Computed values

r²SCAN run on Co1 Pd1, thin (100)-oriented layer, ~8 Å slab cut parallel to {110} of the cubic parent structure, with Ir occupying the outermost Pd sites finished: density of states N(E) averaged over approximately E_F ± 0.2 eV = 0.830 states/eV per atom, spin polarisation in the vicinity of the Fermi level = -65.90 %, maximum local spin moment = 2.203 μB
PET-OMAD-S+D3(BJ) (machine-learned potential) run on ordered Bi2S1.5Te1.5 (C2/m), isolated sheet, layer number N = 1 finished: enthalpy of formation = -0.21 eV per atom
GGA-PBE run on Ag1 Pb1 Y1 (P-62m), (10-10) surface plane, slab thickness = 13.1 Å finished: vacuum work function = 3.14 eV
DFT-LDA run on Ge4 S1 Se1 Te2 (P21/m), isolated sheet, 2-layer finished: cleaving energy = 0.58 J/m²
DFT-LDA run on chalcopyrite ZnSiP2 (I-42d) finished: volume = 18.3 A^3/atom
PET-OMAD-S (machine-learned potential) run on Ag1 Cu2 Sn1 (Pmn21), (100) surface plane, slab thickness = 6.7 Å finished: surface energy per unit area = 0.91 J/m²
GGA-PBEsol run on Al1 In2 N2 P1 (Cm) finished: computed E_g = 0.00 eV
SevenNet-0 (machine-learned potential) run on Cd1 N1 Sb1 Si1 (P3m1) finished: elastic constant C44 = 5.22 GPa, Poisson's ratio (Voigt–Reuss–Hill average) = 0.405, longitudinal sound velocity v_l (polycrystalline) = 3.647 km s⁻¹, isotropic aggregate V_S = 1.460 km s⁻¹, θ_D^el = 178.4 K
rigid-ion Morse (force field) run on O4 Sn1 Ti1 (P312) (remark: doubtful) finished: volume = 26.0 A^3/atom
GGA-PBEsol run on arsenopyrite-type RuSbTe finished: volume = 21.7 A^3/atom
PET-OMat-S (machine-learned potential) run on Co1 Ir3 Sb4 Ti4 (P-43m) finished: enthalpy of formation = -0.75 eV per atom
r2SCAN+D4 run on rock salt InN, (001) surface plane, slab thickness = 9.3 Å finished: density of states N(E) averaged over approximately E_F ± 0.2 eV = 0.128 states/eV per atom
DFT-LDA run on Sc2AlN3 (P-3m1), (10-10) surface, 5.4 Å film finished: electron affinity = 3.40 eV
optB88-vdW run on β-Si3N4, neutral silicon vacancy (VSi), periodic cell with 28 atoms (remark: doubtful: the moment doesn't fit the electron count, so bands are partly filled on this k-mesh) finished: net μ_spin per cell = 3.494 μB, maximum local spin moment = 0.655 μB
r²SCAN run on Sc2TaNbO8 (C222) (remark: doubtful) finished: electron effective mass m* = 0.52 m₀
GGA-PBE run on WC-type NbN (P-6m2), (11-20) surface plane, slab thickness = 4.4 Å (remark: doubtful: it includes the strain energy of another functional's geometry) finished: surface energy per unit area = 2.97 J/m²
PBE+D3 run on ordered GaTe0.5Se0.5 (P3m1) finished: volume = 28.3 A^3/atom
GGA-PBE run on L12 Fe3Ni (Pm-3m), (111) surface plane, slab thickness = 8.3 Å finished: average nearest-neighbor distance ⟨d_NN⟩ = 2.518 Å, slab thickness d between the centres of the outermost atoms = 6.235 Å, minimum atomic pair distance r_min = 2.517 Å
GGA-PBE run on Mg2CdZnO4 (P4mm), (110) surface, 6.6 Å film finished: electron affinity = 3.24 eV
HSE06@PBE run on O4 Sn1 Zr1 (P21/c) finished: computed E_g = 4.63 eV
PBE+D3(BJ) run on ordered Hf0.5Zr0.5Se3 (Pm) finished: mean layer spacing = 9.258 Å
WC run on Ba2 Ge4 Ni5 (C2/m), (100) surface plane, slab thickness = 5.4 Å (remark: doubtful: it includes the strain energy of another functional's geometry) finished: surface energy per unit area = 1.24 J/m²
r²SCAN run on Cd2 Hg1 S2 Te1 (P3m1) finished: a = 4.329 Å, c lattice constant = 10.63 Å, ρ_calc = 5.940 g/cm3, average nearest-neighbor distance ⟨d_NN⟩ = 2.601 Å, minimum atomic pair distance r_min = 2.532 Å
PBE+D3(BJ) run on Hf1 Se2 (P-3m1), phosphorus-on-selenium substitution (PSe), -0.5% biaxial strain in the (0001) plane, 1/18 doping finished: a = 3.697 Å, c lattice constant = 6.013 Å, average distance from the dopant site to its 3 nearest neighbors = 2.525 Å, relative variation of the volume per atom = -1.252 %